{"formula": "SrLaPd2Ge4", "sg": "Amm2", "xc": "r²SCAN", "lightness (L*)": 73, "a*": 4, "CIELAB yellow-blue coordinate b*": 1, "metric chroma C*ab": 4}
{"formula": "Rb6AmO6", "sg": "R-3", "xc": "r²SCAN shifted to the HSE06 gap", "zero-frequency electronic refractive index": 1.83, "ε∞": 3.34, "n(589 nm)": 1.95, "double refraction at long wavelengths": 0.040, "optical anisotropy Δn (589 nm)": 0.110, "optical absorption edge at 1 μm⁻¹ (direct transitions only) [eV]": 2.20}